## wurtzite gallium nitride (space group P6₃mc, No. 186), Zn_Ga-Zn_Ga associate, spin-1/2 center with charge -1, near-Cs symmetry
DD-PBE0 on HSE06 geometries results
integrated spin density summed over all Ga sites: -0.01 electrons
integrated spin density summed over all N sites: 0.94 electrons
integrated spin density summed over all Zn sites: 0.08 electrons